Relaxed structures from a DFT study of interstitial Zn at the Ga core of the perfect 60° dislocation in GaAs (F-43m)

They can include metastable forms and reference structures, such as a clean host or a free molecule. Learned potentials proposed many of the starting structures, and made any amorphous part.

The defect in the dipole's cell (As288Ga288Zn, charge +2), relaxed in r2SCAN:
577
Lattice="18.9511 -19.7375 -0.8986 22.6495 19.7375 0.508 0 0 16.0337" pbc="T T T"
As 24.817 -0.431 -0.228
As 23.013 -3.709 0.013
Ga 18.336 -2.884 -0.001
Ga 25.312 -2.865 0.016
Ga 23.178 -6.172 0.142
As 16.101 -3.757 0.087
As 20.653 -16.852 0.212
Ga 23.036 -16.021 0.208
As 23.193 -13.555 0.237
As 25.606 -10.275 0.232
Ga 20.929 -9.451 0.224
As 20.874 -6.992 0.164
As 27.949 -6.921 0.209
Ga 16.269 -6.196 0.224
As 30.319 -3.435 0.19
Ga 16.128 -16.024 0.273
As 16.277 -13.574 0.328
Ga 25.557 -12.767 0.254
Ga 18.584 -12.735 0.267
As 18.625 -10.283 0.268
Ga 27.948 -9.445 0.274
Ga 30.283 -5.999 0.287
Ga 14.071 -9.478 0.387
As 14.013 -7.058 0.392
Ga 11.648 -3.019 0.421
As 11.141 -0.644 0.392
As 11.786 -10.285 0.513
Ga 9.477 -6.369 0.623
Ga 32.796 -2.686 0.592
As 7.164 -7.049 0.727
As 9.473 -3.987 0.747
As 40.438 -0.427 0.671
As 33.496 -0.296 0.739
Ga 35.918 0.463 0.708
As 36.462 2.879 0.84
Ga 5.181 -2.854 0.878
Ga 32.134 3.979 1.012
Ga 34.444 7.049 0.963
As 5.717 -0.44 1.076
Ga 8.145 0.328 1.071
Ga 1.218 0.453 1.052
As 8.826 2.742 1.141
As 29.898 3.119 1.144
As 32.131 6.364 1.062
Ga 27.56 7.079 1.242
Ga 29.816 10.282 1.166
Ga 11.357 3.438 1.266
As 11.313 5.994 1.252
Ga 13.646 6.904 1.33
As 13.649 9.433 1.281
As 27.523 9.498 1.259
Ga 25.34 13.589 1.342
Ga 25.438 3.747 1.413
As 18.405 6.143 1.412
As 25.312 6.191 1.354
Ga 20.711 6.971 1.405
As 20.672 9.435 1.383
Ga 15.988 10.249 1.361
Ga 22.977 10.276 1.353
As 16.067 12.744 1.375
As 23.032 12.735 1.386
Ga 18.424 13.548 1.411
As 25.511 16.04 1.426
As 14.447 -0.55 1.544
As 16.25 2.827 1.463
As 23.207 2.86 1.504
Ga 18.551 3.675 1.492
As 18.638 16.009 1.489
Ga 21.013 16.882 1.483
As 21.36 -0.443 1.749
Ga 16.675 0.377 1.668
Ga 23.612 0.422 1.732
As 28.269 -0.349 1.774
As 19.519 -3.719 2.025
Ga 21.791 -2.883 1.986
As 26.599 -3.656 2.062
Ga 14.934 -2.935 2.074
Ga 28.932 -2.756 2.129
Ga 30.257 0.918 2.072
Ga 19.545 -16.015 2.224
Ga 22.044 -12.731 2.242
As 22.094 -10.267 2.23
Ga 24.422 -9.453 2.226
As 17.422 -7.014 2.229
As 24.386 -6.977 2.162
Ga 19.698 -6.173 2.16
Ga 26.707 -6.136 2.189
As 17.205 -16.875 2.261
As 19.713 -13.559 2.263
Ga 15.183 -12.723 2.347
As 29.113 -10.323 2.296
Ga 17.485 -9.458 2.277
As 31.467 -6.893 2.312
As 15.2 -10.292 2.376
Ga 12.872 -6.265 2.414
As 12.751 -3.853 2.404
Ga 10.641 -9.519 2.54
Ga 33.835 -6.13 2.464
As 34.017 -3.643 2.515
As 10.615 -7.122 2.6
Ga 36.451 -2.846 2.583
As 36.975 -0.425 2.691
Ga 39.363 0.435 2.683
Ga 6.078 -6.207 2.756
Ga 8.466 -3.095 2.793
Ga 32.555 0.744 2.798
As 6.162 -3.776 2.857
Ga 35.462 3.798 2.866
As 35.541 6.216 2.945
As 2.279 -0.412 3.049
As 33.17 3.092 2.983
As 9.056 -0.729 3.097
Ga 4.661 0.44 3.078
As 5.211 2.866 3.108
Ga 7.659 3.619 3.139
Ga 30.996 7.12 3.09
As 30.966 9.519 3.148
Ga 28.754 3.912 3.166
As 7.76 6.111 3.163
As 28.717 6.317 3.228
Ga 10.138 6.882 3.236
As 12.666 2.698 3.308
As 24.113 9.456 3.35
Ga 12.477 10.308 3.264
Ga 26.395 10.307 3.279
As 26.428 12.742 3.33
Ga 13.147 0.225 3.426
As 26.593 2.92 3.422
Ga 14.985 3.624 3.424
As 14.875 6.114 3.356
As 21.881 6.157 3.414
Ga 17.201 6.953 3.4
Ga 24.159 7.007 3.362
As 17.178 9.435 3.366
Ga 19.506 10.254 3.383
As 19.573 12.723 3.405
Ga 21.905 13.565 3.397
Ga 24.444 16.896 3.444
As 19.763 2.854 3.521
Ga 22.034 3.7 3.493
As 22.105 16.022 3.467
As 17.898 -0.45 3.719
Ga 20.155 0.406 3.712
Ga 27.031 0.507 3.722
As 24.817 -0.432 3.779
As 23.012 -3.71 4.02
Ga 18.336 -2.884 4.007
Ga 25.312 -2.866 4.02
Ga 23.177 -6.172 4.15
As 16.101 -3.757 4.096
As 20.651 -16.855 4.219
Ga 23.034 -16.022 4.216
As 23.192 -13.556 4.245
As 25.605 -10.275 4.24
Ga 20.928 -9.452 4.232
As 20.873 -6.993 4.172
As 27.952 -6.921 4.215
Ga 16.269 -6.196 4.233
As 30.329 -3.431 4.196
Ga 16.127 -16.026 4.277
As 16.277 -13.576 4.336
Ga 25.556 -12.767 4.261
Ga 18.583 -12.736 4.275
As 18.625 -10.283 4.276
Ga 27.948 -9.443 4.28
Ga 30.284 -5.99 4.279
Ga 14.071 -9.477 4.396
As 14.013 -7.057 4.401
Ga 11.648 -3.019 4.429
As 11.141 -0.644 4.401
As 11.786 -10.286 4.521
Ga 32.856 -2.726 4.501
Ga 9.477 -6.369 4.631
As 7.163 -7.049 4.735
As 40.434 -0.432 4.673
As 33.501 -0.313 4.747
Ga 35.911 0.458 4.702
As 9.473 -3.987 4.755
As 36.462 2.874 4.847
Ga 5.178 -2.854 4.886
Ga 32.135 3.975 5.02
Ga 34.445 7.049 4.97
As 5.716 -0.44 5.083
Ga 8.143 0.328 5.079
Ga 1.21 0.451 5.057
As 8.826 2.742 5.148
As 32.132 6.362 5.071
As 29.899 3.118 5.152
Ga 27.56 7.079 5.249
Ga 29.816 10.283 5.174
Ga 11.357 3.441 5.274
As 11.313 5.996 5.259
Ga 13.646 6.911 5.335
As 13.653 9.438 5.284
As 27.522 9.498 5.267
Ga 25.336 13.59 5.349
Ga 25.438 3.747 5.42
As 18.403 6.147 5.416
As 25.312 6.191 5.362
Ga 20.708 6.976 5.412
As 20.668 9.44 5.385
Ga 15.993 10.262 5.357
Ga 22.973 10.28 5.36
As 23.029 12.737 5.39
As 16.061 12.755 5.361
Ga 18.419 13.557 5.406
As 25.509 16.041 5.429
As 16.25 2.828 5.47
As 23.207 2.86 5.511
Ga 18.55 3.678 5.499
As 18.623 16.021 5.47
Ga 21.002 16.873 5.476
As 14.447 -0.549 5.553
Ga 16.675 0.379 5.676
Ga 23.612 0.422 5.739
As 21.36 -0.443 5.757
As 28.265 -0.346 5.779
As 19.519 -3.719 6.033
Ga 21.791 -2.883 5.994
As 26.594 -3.656 6.069
Ga 14.934 -2.934 6.082
Ga 28.923 -2.755 6.11
Ga 30.257 0.915 6.074
Ga 19.545 -16.014 6.23
Ga 22.044 -12.731 6.25
As 22.094 -10.267 6.238
Ga 24.422 -9.454 6.233
As 17.422 -7.014 6.237
As 24.385 -6.978 6.17
Ga 19.698 -6.173 6.168
Ga 26.706 -6.136 6.191
As 17.205 -16.875 6.267
As 19.713 -13.559 6.271
As 29.113 -10.323 6.302
Ga 17.485 -9.458 6.285
As 31.466 -6.891 6.31
Ga 15.182 -12.724 6.354
As 15.2 -10.292 6.384
Ga 12.873 -6.264 6.423
Ga 33.835 -6.13 6.449
As 12.751 -3.852 6.412
Ga 10.641 -9.518 6.548
As 34.017 -3.642 6.504
As 10.615 -7.121 6.608
Ga 36.452 -2.846 6.57
As 36.976 -0.425 6.69
Ga 39.364 0.436 6.682
Ga 6.078 -6.206 6.763
Ga 8.466 -3.094 6.801
Ga 32.559 0.738 6.79
As 6.163 -3.776 6.864
Ga 35.462 3.797 6.869
As 33.171 3.088 6.994
As 35.54 6.216 6.953
As 9.057 -0.728 7.105
As 2.28 -0.411 7.053
Ga 4.662 0.44 7.085
As 5.211 2.866 7.116
Ga 7.659 3.619 7.147
Ga 30.996 7.12 7.098
Ga 28.753 3.913 7.172
As 7.761 6.111 7.171
As 28.716 6.318 7.236
Ga 10.138 6.882 7.242
As 30.966 9.52 7.156
As 12.667 2.698 7.315
Ga 12.477 10.309 7.262
Ga 26.395 10.307 7.287
As 26.428 12.742 7.336
Ga 13.147 0.226 7.434
As 26.592 2.921 7.43
Ga 14.985 3.625 7.431
As 14.876 6.115 7.362
As 21.881 6.157 7.419
Ga 17.201 6.954 7.404
Ga 24.159 7.007 7.369
As 17.178 9.437 7.367
As 24.113 9.456 7.355
Ga 19.506 10.256 7.387
As 19.574 12.725 7.401
Ga 21.906 13.565 7.402
Ga 24.445 16.896 7.446
As 19.763 2.854 7.528
Ga 22.034 3.7 7.5
As 22.107 16.023 7.463
As 17.898 -0.451 7.727
Ga 20.155 0.407 7.72
Ga 27.028 0.508 7.727
As 24.815 -0.431 7.787
As 23.011 -3.71 8.028
Ga 18.336 -2.884 8.015
Ga 25.31 -2.865 8.028
As 16.102 -3.757 8.104
As 20.654 -16.852 8.226
Ga 23.037 -16.02 8.224
As 25.606 -10.275 8.248
Ga 20.929 -9.452 8.24
As 20.874 -6.992 8.181
As 27.947 -6.921 8.221
Ga 16.269 -6.196 8.241
Ga 23.178 -6.172 8.158
As 30.305 -3.434 8.197
Ga 16.128 -16.024 8.282
As 16.277 -13.574 8.344
As 23.193 -13.555 8.253
Ga 25.557 -12.767 8.269
Ga 18.583 -12.735 8.282
As 18.625 -10.283 8.284
Ga 27.948 -9.444 8.285
Ga 30.279 -5.997 8.272
Ga 14.071 -9.478 8.404
As 14.013 -7.057 8.409
Ga 11.648 -3.018 8.438
Ga 32.794 -2.675 8.404
As 11.142 -0.643 8.409
As 11.786 -10.286 8.529
Ga 9.477 -6.369 8.639
As 7.163 -7.048 8.743
As 40.44 -0.426 8.675
Ga 35.919 0.46 8.696
As 9.473 -3.987 8.764
As 33.496 -0.304 8.761
Ga 5.182 -2.854 8.893
As 36.462 2.876 8.855
Ga 32.134 3.977 9.027
Ga 34.445 7.049 8.978
As 5.718 -0.439 9.09
Ga 8.145 0.328 9.086
Ga 1.219 0.454 9.062
As 32.131 6.363 9.078
As 8.827 2.743 9.156
As 29.897 3.122 9.16
Ga 29.816 10.283 9.182
Ga 11.358 3.44 9.281
As 11.313 5.995 9.266
Ga 13.646 6.906 9.341
Ga 27.56 7.08 9.257
As 13.65 9.435 9.286
As 27.522 9.498 9.275
As 16.069 12.749 9.347
Ga 25.438 3.747 9.428
As 18.404 6.145 9.42
As 25.312 6.191 9.369
Ga 20.711 6.971 9.418
As 20.672 9.435 9.387
Ga 15.988 10.253 9.354
Ga 22.977 10.277 9.367
As 23.033 12.735 9.393
Ga 18.425 13.55 9.399
Ga 25.34 13.589 9.357
As 25.512 16.041 9.432
As 16.25 2.827 9.477
As 23.206 2.86 9.52
Ga 18.551 3.676 9.507
As 18.643 16.012 9.451
Ga 21.017 16.883 9.468
As 14.448 -0.55 9.561
Ga 16.675 0.378 9.684
Ga 23.611 0.422 9.748
As 21.36 -0.443 9.766
As 28.262 -0.343 9.787
As 19.519 -3.719 10.042
Ga 21.791 -2.883 10.003
As 26.593 -3.655 10.078
Ga 14.935 -2.934 10.09
Ga 28.918 -2.747 10.127
Ga 30.251 0.921 10.081
Ga 19.55 -16.01 10.237
As 22.095 -10.266 10.246
Ga 24.423 -9.453 10.242
As 17.422 -7.014 10.246
As 24.386 -6.977 10.178
Ga 19.699 -6.173 10.177
Ga 26.707 -6.135 10.2
As 17.207 -16.865 10.275
As 19.714 -13.556 10.279
Ga 22.045 -12.73 10.258
As 29.111 -10.324 10.31
Ga 17.485 -9.459 10.294
As 31.441 -6.895 10.319
Ga 15.183 -12.724 10.363
As 15.2 -10.293 10.393
Ga 12.873 -6.264 10.431
Ga 33.806 -6.161 10.406
As 12.751 -3.852 10.421
As 34.005 -3.601 10.493
Ga 36.529 -2.797 10.533
Ga 10.641 -9.518 10.557
As 10.615 -7.121 10.616
As 36.983 -0.389 10.705
Ga 39.381 0.448 10.682
Ga 6.08 -6.206 10.772
Ga 8.466 -3.094 10.81
Ga 32.547 0.744 10.807
As 6.163 -3.776 10.873
Ga 35.459 3.798 10.877
As 33.169 3.091 11
As 35.54 6.216 10.961
As 9.056 -0.728 11.113
As 2.285 -0.407 11.061
Ga 4.669 0.442 11.093
As 5.214 2.868 11.124
Ga 30.996 7.121 11.106
Ga 7.661 3.619 11.155
Ga 28.752 3.915 11.182
As 7.761 6.112 11.179
As 28.716 6.319 11.244
Ga 10.139 6.88 11.249
As 30.965 9.52 11.164
As 12.666 2.697 11.324
Ga 12.476 10.301 11.264
Ga 26.397 10.306 11.295
As 26.429 12.742 11.345
Ga 13.148 0.224 11.443
As 26.592 2.921 11.439
Ga 14.986 3.621 11.439
As 14.875 6.111 11.369
As 21.882 6.156 11.428
Ga 17.204 6.939 11.413
Ga 24.16 7.005 11.378
As 17.186 9.43 11.36
As 24.115 9.455 11.364
Ga 19.521 10.238 11.395
As 19.588 12.71 11.385
Ga 21.922 13.555 11.412
As 19.763 2.853 11.536
Ga 22.035 3.699 11.509
As 22.118 16.017 11.454
Ga 24.465 16.901 11.453
As 17.898 -0.451 11.736
Ga 20.155 0.406 11.729
Ga 27.028 0.509 11.739
As 24.816 -0.431 11.796
As 23.012 -3.709 12.038
Ga 18.336 -2.884 12.024
Ga 25.311 -2.865 12.039
As 16.102 -3.757 12.112
As 20.659 -16.84 12.236
Ga 23.042 -16.016 12.233
Ga 20.929 -9.451 12.249
As 20.874 -6.992 12.189
As 27.947 -6.921 12.232
Ga 16.269 -6.196 12.25
Ga 23.178 -6.172 12.167
As 30.302 -3.435 12.21
Ga 16.129 -16.024 12.294
As 23.195 -13.552 12.262
Ga 25.559 -12.765 12.278
Ga 18.584 -12.736 12.292
As 18.625 -10.283 12.293
As 25.607 -10.274 12.257
Ga 27.949 -9.445 12.297
Ga 30.276 -5.993 12.295
As 16.277 -13.575 12.353
Ga 14.071 -9.478 12.412
As 14.013 -7.057 12.417
Ga 11.648 -3.019 12.446
As 11.142 -0.644 12.417
As 11.786 -10.286 12.538
Zn 35.203 -4.486 12.528
Ga 32.779 -2.677 12.515
Ga 9.477 -6.369 12.648
As 40.453 -0.385 12.69
Ga 35.912 0.469 12.72
As 7.164 -7.048 12.752
As 9.473 -3.987 12.772
As 33.499 -0.297 12.766
Ga 5.183 -2.854 12.903
As 36.46 2.882 12.864
Ga 32.134 3.979 13.036
Ga 34.444 7.049 12.987
As 5.717 -0.439 13.1
Ga 8.146 0.328 13.095
Ga 1.241 0.469 13.073
As 32.131 6.364 13.087
As 8.827 2.742 13.165
As 29.897 3.123 13.169
Ga 29.816 10.283 13.191
Ga 11.358 3.436 13.291
As 11.311 5.993 13.276
Ga 27.56 7.079 13.267
As 13.634 9.43 13.301
As 27.523 9.498 13.284
Ga 25.438 3.746 13.438
As 18.404 6.143 13.432
As 25.312 6.19 13.379
Ga 13.646 6.893 13.353
Ga 20.711 6.968 13.429
As 20.675 9.433 13.402
Ga 15.999 10.124 13.378
Ga 22.981 10.273 13.377
As 16.043 12.719 13.375
As 23.037 12.732 13.407
Ga 18.507 13.478 13.422
Ga 25.344 13.59 13.366
As 25.512 16.041 13.447
As 16.25 2.826 13.487
As 23.207 2.86 13.529
Ga 18.551 3.673 13.516
As 18.675 16.009 13.491
Ga 21.174 16.926 13.491
As 14.447 -0.55 13.569
Ga 16.675 0.377 13.693
As 21.36 -0.443 13.775
As 28.265 -0.343 13.798
Ga 23.612 0.422 13.758
Ga 21.792 -2.883 14.012
As 19.519 -3.719 14.051
As 26.596 -3.655 14.089
Ga 14.935 -2.935 14.099
Ga 28.922 -2.747 14.146
Ga 30.252 0.922 14.092
As 24.387 -6.976 14.188
Ga 19.699 -6.173 14.185
Ga 26.708 -6.134 14.215
As 17.207 -16.866 14.286
Ga 19.55 -16.01 14.25
As 19.714 -13.556 14.289
Ga 22.045 -12.73 14.268
As 22.095 -10.266 14.255
As 29.11 -10.326 14.321
Ga 17.485 -9.458 14.302
Ga 24.423 -9.453 14.251
As 17.422 -7.014 14.254
As 31.438 -6.902 14.334
Ga 15.183 -12.724 14.372
As 15.2 -10.292 14.401
Ga 12.873 -6.265 14.439
As 12.751 -3.853 14.429
Ga 33.795 -6.176 14.543
Ga 10.641 -9.518 14.565
As 10.615 -7.122 14.625
As 33.98 -3.624 14.56
Ga 36.514 -2.809 14.654
As 36.979 -0.393 14.712
Ga 39.378 0.446 14.717
Ga 6.08 -6.207 14.781
Ga 8.466 -3.095 14.818
Ga 32.549 0.746 14.815
As 6.163 -3.776 14.883
Ga 35.46 3.799 14.891
As 33.169 3.093 15.008
As 35.54 6.217 14.97
As 9.056 -0.728 15.122
As 2.284 -0.408 15.075
Ga 4.667 0.441 15.104
As 5.213 2.868 15.134
Ga 30.996 7.121 15.115
Ga 7.661 3.619 15.165
Ga 28.753 3.913 15.193
As 7.76 6.111 15.188
As 30.965 9.52 15.173
As 12.666 2.696 15.333
As 28.716 6.318 15.254
Ga 10.138 6.878 15.262
Ga 12.474 10.296 15.297
Ga 26.397 10.306 15.305
As 26.592 2.92 15.448
Ga 14.985 3.62 15.449
As 14.875 6.11 15.382
As 21.882 6.156 15.439
Ga 17.204 6.936 15.427
Ga 24.16 7.005 15.387
As 17.187 9.426 15.408
As 24.115 9.455 15.375
Ga 19.521 10.236 15.409
As 26.429 12.742 15.355
Ga 21.921 13.554 15.42
Ga 13.147 0.224 15.452
As 19.763 2.853 15.546
Ga 22.035 3.699 15.518
As 19.587 12.708 15.453
As 22.114 16.015 15.51
Ga 24.461 16.9 15.469
As 17.898 -0.451 15.745
Ga 20.155 0.406 15.738
Ga 27.031 0.507 15.752
